First-principles data

According to r2SCAN+rVV10, a polar o-phase (Pca21) HfO2 (100) film with 6 layers of metal ions and vacuum on both sides (P ∥ c, bare 1×2 slab cell, 1 Y-for-Hf substitution(s) and 1 H interstitial(s) per 51 Å², dopants in the top cation layer) (remark: not checked against measurements; the doped film is only metastable) has an incorporation energy of Y from bixbyite Y2O3 and H2O, with monoclinic HfO2 as by-product of -1.625 eV per Y and a ΔE_vac(doped) − ΔE_vac(undoped) with ΔE_vac taken as dopant-side face minus far face of -1.34 eV.
At the r2SCAN+rVV10 level, a slab model of the tetragonal Hf0.5Zr0.5O2 (101) surface (P42/nmc, free-standing, 6 cation layers) (indexed on a 3.6 × 3.6 × 5.2 Å cell, Hf and Zr in alternate planes, 1×2 cell, bare, doped with 2 Y for Hf and 1 O vacancy per 90 Å² cell, dopants in the outermost cation layer at the face with the lower vacuum level before doping) (remark: not checked against measurements; the doped film is only metastable) shows a ΔE_sol (host + bixbyite Y2O3 → doped host + monoclinic HfO2) of -1.029 eV per Y and a ΔE_vac(doped) − ΔE_vac(undoped), both taken as the originally higher-E_vac face minus the originally lower one of 0.38 eV.
According to PBEsol on r2SCAN+rVV10 geometries, an isolated slab with 6 metal-atom layers built from bulk P21/c ZrO2 in the (-111) orientation (2×1 cell, bare, 2 Y_Zr + 1 V_O per 89 Å² cell, dopants in the second cation layer) (remark: not checked against measurements; includes a move of the O vacancy to the surface) has a ΔE_sol (host + bixbyite Y2O3 → doped host + monoclinic ZrO2) of 0.377 eV per Y and a ΔE_vac(doped) − ΔE_vac(undoped) with ΔE_vac taken as dopant-side face minus far face of -0.29 eV.